{"compound": "gaseous Ti(OEt)2", "system": "name: diethoxotitanium", "method": "B2GP-PLYP-D3(BJ)//ωB97X-D3(BJ)", "remark": "not checked against measurements", "vertical ionization energy [eV]": 6.41, "adiabatic ionization energy [eV]": 6.21}